Q: What does RPBE//r2SCAN+rVV10 give for the reaction AsH3(g) → AsH2* + H* (dissociative adsorption) at the two atoms of one dimer (bare Si and bare Si) on clean Si(001)-2×1 with a single Ga atom immediately beneath the site (2.36 nm² supercell) (remark: not checked against measurements; the adsorbed state is at another site)?
A: The adsorption energy before reaction (negative if bound) is -0.41 eV.

Task: estimate the DFT-r2SCAN result for the F_Cu + N_i defect complex in copper (Cu) (space group Fm-3m, cubic) (108-site supercell, pair distance 3.21 Å, no shared host neighbors, N coordinated to 6 Cu) (remark: not checked against measurements).
Answer: binding energy (positive if they attract) 0.305 eV

Task: estimate the r2SCAN+rVV10 result for hexafluoroacetylacetone (enol) adsorbed on bare monoclinic ZrO2(-111) (molecular adsorbate, areal density 0.75 nm⁻²) (remark: at best metastable, as a reacted form is lower in r2SCAN+rVV10).
Answer: net Bader charge on the adsorbate -0.24 e and vacuum level shift on adsorption 0.25 eV

Q: What does HSE06 on r2SCAN+rVV10 geometries give for the 180° domain wall on (010) in polar orthorhombic (Pca21) Hf0.5Zr0.5O2 (with the tetragonal pattern kept and the polar layers shifted by half a cell, cations ordered in planes that alternate along c, at -1% biaxial strain across the polar axis) (remark: not checked against measurements)?
A: The calculated band gap (of a single domain, on the supercell's k-mesh) is 5.6 eV, the calculated band gap (with the walls, on the supercell's k-mesh) is 5.6 eV, the valence band edge relative to a single domain's is 0.07 eV and the conduction band edge relative to a single domain's is 0.01 eV.

Task: estimate the B2GP-PLYP-D3(BJ)//ωB97X-D3(BJ) result for the reaction SnOF(g) + e⁻ → SnF⁺(g) + O(g) + 2e⁻ (remark: not checked against measurements).
Answer: thermochemical threshold energy at 0 K 10.57 eV

Task: estimate the r2SCAN+rVV10 result for the etch step (*O)3GeF + HCl(g) → (*O)2GeClF + *OH (HCl breaking the Ge-O back bond; Ge in place of the reacting Si atom) on hydroxylated α-cristobalite SiO2(101) (4.9 OH/nm², single silanols) (cell area 1.63 nm²) (remark: this method missed its lab check on barriers).
Answer: activation barrier (from the adsorbed state) 0.79 eV, transition-state energy (relative to the separated reactants) 0.49 eV, reverse barrier 0.50 eV and overall barrier (largest rise from any state to a later one) 0.79 eV

Task: estimate the RPBE on rescaled r2SCAN geometries result for a free-standing 0.64 nm diameter [001] nanowire of Ni2Si (space group Pnma) (21 atoms per repeat, as Ni14Si7) (remark: not checked against measurements).
Answer: excess energy over the bulk crystal (0 K) 0.812 eV/atom and excess energy per nominal surface area (0 K) 1.87 J/m²

Task: estimate the HSE06-D3(BJ)//r2SCAN+rVV10 result for the reaction RuO4 → RuO4* (in which the surface's Si-N bond parts) at a full inhibitor layer of hexafluoroacetylacetone (enol) (bound by Hhfac + NH2* → C5HO2F6* + NH3; 1.7 per nm²), less one molecule per cell, on amorphous Si3N4 with 4.3 NH2 and 4.3 NH per nm² (1.16 nm² cell) (remark: not checked against measurements; a structure isn't fully relaxed; from a constrained structure, not a true saddle; its edge-sharing tetrahedra may be unusually reactive; one patch of a glass that a learned potential made; the slab has a lower form).
Answer: transition-state energy (relative to the separated reactants) 2.01 eV, activation barrier (from the adsorbed state) 2.67 eV and shift of the transition-state energy by the inhibitor (inhibited less uninhibited surface, each at its best site) 1.46 eV

Q: What does rev-vdW-DF2 with spin-orbit coupling give for a 4-layer stack of BN in Ab Bc Cb Ba stacking (sites lettered from the bottom, anions in capitals) (remark: not checked against measurements)?
A: The mean electrostatic potential at layer 2's atoms minus layer 1's (from the bottom) is 160.8 mV, the mean electrostatic potential at layer 3's atoms minus layer 2's (from the bottom) is 6.6 mV and the mean electrostatic potential at layer 4's atoms minus layer 3's (from the bottom) is 105.0 mV.

Task: estimate the RPBE on r2SCAN geometries result for a knocked-on oxygen atom in magnesium oxide (MgO) (space group Fm-3m, cubic) (27.1 eV transferred to an atom coordinated to 6 Mg, single event, 184 atoms per cell, 0 K, initial momentum along [-0.73 -0.14 -1], 37° off the direction to a bonded atom, O lying 2.9 Å downrange at a lateral offset of 0.6 Å) (remark: not checked against measurements).
Answer: potential energy over the perfect crystal's (at the trajectory's highest frame) 20.93 eV

Task: estimate the DFT-PBEsol result for decohesion at a (0001) layer of yttrium atoms substituting for cobalt in cobalt (Co) (space group P63/mmc, hexagonal) (1 Y per 4 primitive in-plane unit cells (planar density 4.78 × 10¹⁴ cm⁻²), electrically neutral cell, fracture plane between layers initially 1.98 Å apart).
Answer: rigid separation energy (at a rigid opening of 0.25 Å) 0.324 J/m², rigid separation energy (at a rigid opening of 0.45 Å) 0.839 J/m², rigid separation energy (at a rigid opening of 0.57 Å) 1.186 J/m², rigid separation energy (at a rigid opening of 0.65 Å) 1.416 J/m², rigid separation energy (at a rigid opening of 0.9 Å) 2.099 J/m² and rigid separation energy (at a rigid opening of 1.4 Å) 3.151 J/m²

Q: What does DFT-r2SCAN give for a Li–S defect pair (Li(Zn)–S(O)) in zincite (zinc oxide) (charge -1, atom: S with 3 Zn at 2.22 to 2.23 Å and 1 Li at 2.27 Å, part of the defect)?
A: The Bader charge of S (ground state) is -1.02 e.